Simulation summary

LDA predicts that a two-dimensional crystal of rhombohedral BiSbTe₃ (R-3m) (1 layer) has an ionization potential of 5.30 eV. PBEsol gives the (110) surface of zinc-blende SiGe (F-43m) (3.9 Å film, hydrogen-capped) an ionization potential of 4.97 eV. PBE gives trigonal Cd₂STe₂Zn(11-20) (P3m1) (4.3 Å film) an ionization potential of 5.48 eV. PBEsol predicts that trigonal Si₃Sn(11-20) (P3m1) (4.0 Å film, hydrogen-capped) has an ionization potential of 5.50 eV. HSE06 predicts that a (100)-oriented slab of As₂Ga₅Sb₃ (about 8 Å thick ({110} on the underlying cubic axes), with P for the outermost As) has an ionization potential of 5.16 eV. r²SCAN+D3(BJ) gives the (110) surface of CsTlClI (P4mm) (3.4 Å film) an ionization potential of 5.11 eV. HSE06@PBE predicts that a two-dimensional crystal of rhombohedral S₃Sb₂ (R-3m) (2 layers) has an ionization potential of 5.79 eV. PBEsol gives monoclinic C₄PdPtRb₄(010) (C2/m) (5.3 Å film) an ionization potential of 1.41 eV. PBE predicts that triclinic Sb₄Se₃Te₃(110) (P-1) (14.0 Å film) has an ionization potential of 4.81 eV. HSE06@PBE predicts that rhombohedral Cl₂CsI(11-20) (R-3m) (9.0 Å film) has an ionization potential of 6.37 eV. HSE06@PBE gives a sheet of MoSSe (P63mc) (2 layers) (remark: doubtful) an ionization potential of 4.62 eV. HSE06@PBE predicts that a two-dimensional crystal of hexagonal BP (P-6m2) (1 layer) has an ionization potential of 5.36 eV. PBEsol gives the (11-20) surface of InAlN2 (R3m) (9.9 Å film) an ionization potential of 5.26 eV. r²SCAN+D3(BJ) gives a two-dimensional crystal of 2H β-GaSe (2 layers) an ionization potential of 5.71 eV. Experiment gives GaSe (phase not stated) an ionisation energy of 5.4 eV. HSE06@PBE predicts that a (010)-oriented slab of O₂Zr (about 8 Å thick) has an ionization potential of 4.90 eV. PBE predicts that monoclinic HfO₄Zr(100) (P2₁) (10.1 Å film) has an ionization potential of 7.32 eV.